{"formula": "AlN", "lab value": "static permittivity 9.14 (wurtzite, 300 K, reflectivity)", "xc": "GGA-PBEsol", "static k value": 8.7}